We ran r²SCAN+rVV10 on K<sub>2</sub>MnU<sub>2</sub>S<sub>6</sub> (space group C2/m, No. 12) and found that its total magnetic moment per atom is 0.82 Bohr magnetons per atom.

When YbVO3 (space group P-1) is calculated with DFT-HSE06, the theoretical energy gap is 1.42 eV.

When Zr2Fe3Rh (space group P63/mmc) is calculated with DFT-r2SCAN, the n(Zr 4d) per atom summed over filled states is 3.1, the barycentre of the filled part of the Zr 4d band referenced to the Fermi energy is -2.22 eV, the n(Fe 3d) per atom summed over filled states is 6.7, the barycentre of the filled part of the Fe 3d band referenced to the Fermi energy is -2.61 eV, the n(Rh 4d) per atom summed over filled states is 8.3 and the barycentre of the filled part of the Rh 4d band referenced to the Fermi energy is -3.23 eV.

We ran DFT-HSE06 on Sr2ZnSbN (space group P21/m) and found that its theoretical energy gap is 1.02 eV.

We ran DFT-r2SCAN on ZrTiZn17 (space group R3m) and found that its Ti quadrupolar coupling constant C<sub>Q</sub> (absolute value) is 7.96 MHz and its highest ν<sub>NQR</sub>(Ti) is 1.71 MHz.

When BaCa(CO3)2 (space group P21/m) is calculated with DFT-r2SCAN, the mean net atomic charge of Ba from Bader analysis is 1.68 e, the mean net atomic charge of Ca from Bader analysis is 1.66 e, the mean net atomic charge of C from Bader analysis is 2.35 e and the mean net atomic charge of O from Bader analysis is -1.34 e.

When Zn<sub>11</sub>In<sub>3</sub> (space group Immm, No. 71) is calculated with DFT-r2SCAN, the plasma energy ħω_p is 8.41 eV, the root-mean-square Fermi velocity is 12.2 ×10⁵ m/s, the ρ<sub>0λ</sub> product is 8.97 ×10⁻¹⁶ Ω m², the smallest principal plasma frequency is 8.09 eV, the ω<sub>p</sub>,max is 8.68 eV and the resistivity × MFP along the best axis is 8.56 ×10⁻¹⁶ Ω m².

When WCrFe (space group Imma, No. 74) is calculated with DFT-r2SCAN, the total magnetic moment per atom is 0.00 Bohr magnetons per atom.

When SrCaNi<sub>2</sub>In<sub>4</sub> (space group Amm2, No. 38) is calculated with DFT-r2SCAN, the EFG tensor eigenvalue V<sub>zz</sub> for Sr is 4.21 ×10²¹ V/m², the EFG asymmetry parameter η at the Sr site is 0.47, the Sr quadrupolar coupling constant C<sub>Q</sub> (absolute value) is 31.0 MHz, the highest ν<sub>NQR</sub>(Sr) is 5.08 MHz, the EFG tensor eigenvalue V<sub>zz</sub> for Ca is 2.35 ×10²¹ V/m² and the EFG asymmetry parameter η at the Ca site is 0.90.

When Y<sub>2</sub>NiPt<sub>3</sub>Ga<sub>2</sub> (space group P3m1, No. 156) is calculated with DFT-r2SCAN, the optical dielectric constant (real part, 633 nm) is -5.1 and the optical dielectric constant (imaginary part, 633 nm) is 14.

When ordered Hf<sub>0.2</sub>Zr<sub>0.8</sub>Fe (space group P4/mmm, No. 123) is calculated with DFT-r2SCAN, the density of states at the Fermi level is 0.41 per eV per atom.

We ran DFT-r2SCAN on Sc3Rh4Al (space group R-3m) and found that its cell volume per atom is 15.7 Å^3/atom.